DFT results

HSE06 ΔSCF on r2SCAN+rVV10 geometries predicts that a surface O atom (bonded to Si; accepting an H bond from N, accepting 2 H bonds from O; level with the adsorbate-free surface's top heavy atom) beside reacted N,N'-diisopropyl-N'',N''-dimethylguanidine (turned into C9H22N3 (with H from the slab, with no bond to the surface)) on OH-terminated α-cristobalite SiO$_{2}$(101) bearing 4.9 single Si–OH groups per square nanometer (coverage 0.61 per nm²) (remark: its lab check passed, but had no case like this; other products may be lower) has an O 1s core-electron binding energy (CEBE) from the adsorbate-free substrate's vacuum level on a scale anchored to one measured line of 535.35 eV and a ΔBE(O 1s) vs. the substrate peak of -2.61 eV.